Simulation summary

Ti-Ta-Mo compound Ti₂TaMo₃ (No. 65), ε = +2% along [100], all other strain components zero / r²SCAN (remark: without LO-TO splitting) / highest optical phonon frequency at Γ: 248 cm⁻¹
Zr-Ru compound Zr₅Ru₃ (No. 123), -0.75% [110] uniaxial strain / r²SCAN (remark: without LO-TO splitting) / highest optical phonon frequency at Γ: 250 cm⁻¹